Simulation summary

| Compound | Symmetry | System | Functional | Surface energy per unit area [J/m2] |
|---|---|---|---|---|
| iron palladium | P4/mmm | (104) facet | r²SCAN | 1.8 |